Calculated properties

transition-state theory on rev-vdW-DF2//r²SCAN+rVV10 gives the reaction O-H* + Hf(NMe2)4 → O-Hf(NMe2)3* + HNMe2 (Hf(NMe2)4 = tetrakis(dimethylamido)hafnium) at a full inhibitor layer of butyltrihydroxysilane (bound by Si(nBu)(OH)3 + OH* → SiC4H11O3* + H2O; 4.2 per nm²), less one molecule per cell, on a-HfO$_2$ (6.7 OH/nm²) (1.19 nm² slab cell, gas phase at 10 Pa) (remark: not checked against measurements; one patch of a glass that a learned potential made; the inhibitors move aside, over an unknown barrier; the reference layer relaxed to a lower form; with estimated vibrations) a log10 of the rate constant from the adsorbed state in s⁻¹ at 250 °C of -21.3.
transition-state theory on HSE06-D3(BJ)//r²SCAN+rVV10 gives the reaction MoOCl4 → MoOCl4* (with its Mo=O added across a bond of the surface's Si, which opens) on a-SiO$_2$ surface covered with fluorine at 4.1 atoms/nm² (1.45 nm² slab cell, gas phase at 10 Pa) (remark: r2SCAN+rVV10 missed its lab check on sticking probabilities; a higher saddle may lie on the way; one patch of a glass that a learned potential made; the slab has a lower form; with estimated vibrations) a log10 of the rate constant from the adsorbed state in s⁻¹ at 250 °C of -3.4.